We ran RPA@PBEsol//r2SCAN+rVV10 on pyridine adsorbed on β-Si3N4(0001) with 6.0 NH2 and 6.0 NH per nm² (undissociated, 0.67 molecules/nm²) (remark: not checked against measurements) and found that its adsorption energy (negative if bound) is -0.31 eV.